r2SCAN on HSE06 geometries run on zinc-blende Si0.5Ge0.5, nickel-on-silicon substitution, an ordered alloy, charge -1, spin 1/2, about Cs symmetry, nucleus: Ge with 1 Ni at 2.35 Å and 3 Si at 2.39 to 2.44 Å, 2.35 Å from the atom with the most spin, mean of 2 alike (remark: not the lowest state that a search found; not HSE06's ground state; the isotropic part lacks core polarization) finished: isotropic ⁷³Ge hyperfine coupling a = -50.7 MHz, axial ⁷³Ge hyperfine coupling b (A∥ = a + 2b) = -3.46 MHz
PBEsol on HSE06 geometries run on tetragonal GeO2, mercury-on-germanium substitution, charge -1, spin 1/2, about D2h symmetry, nucleus: Ge with 6 O at 1.83 to 1.94 Å, 2.93 Å from the atom with the most spin, mean of 2 alike (remark: the isotropic part lacks core polarization) finished: isotropic ⁷³Ge hyperfine coupling a = 6.68 MHz, axial ⁷³Ge hyperfine coupling b (A∥ = a + 2b) = -0.25 MHz
r2SCAN on HSE06 geometries run on monoclinic O2Zr in #14, lanthanum–germanium defect pair (La_Zr–Ge_Zr), charge 0, spin 1/2, about C1 symmetry, nucleus: Ge with 6 O at 1.87 to 2.03 Å, part of the defect, 2.92 Å from the atom with the most spin (remark: a lower, rearranged state exists; the isotropic part lacks core polarization) finished: isotropic ⁷³Ge hyperfine coupling a = 5.36 MHz, axial ⁷³Ge hyperfine coupling b (A∥ = a + 2b) = 0.19 MHz
PBEsol on HSE06 geometries run on alpha-Al2O3 in #167, yttrium–germanium defect pair (Y_Al–Ge_Al), charge 0, spin 1/2, about C3 symmetry, nucleus: Ge with 6 O at 1.98 to 2.12 Å, part of the defect and with the most spin (remark: this charge is never the stable one; the isotropic part lacks core polarization) finished: isotropic ⁷³Ge hyperfine coupling a = -1480 MHz, axial ⁷³Ge hyperfine coupling b (A∥ = a + 2b) = -0.27 MHz
PBEsol on HSE06 geometries run on diamond-cubic Ge in Fd-3m, Sb on Ge's site next to a vacancy of Ge, at the measured lattice, charge -2, spin 1/2, about Cs symmetry, nucleus: Ge with 4 Ge at 2.46 to 2.53 Å, 2.53 Å from the atom with the most spin, mean of 2 alike (remark: probably depends on the cell's size; the isotropic part lacks core polarization) finished: isotropic ⁷³Ge hyperfine coupling a = -16.4 MHz, axial ⁷³Ge hyperfine coupling b (A∥ = a + 2b) = -2.47 MHz